First-principles data

AM05 predicts that triclinic Ti4AlSb (P-1, triclinic) has a density of states within about 0.4 eV of the Fermi level of 0.927 states/eV per atom.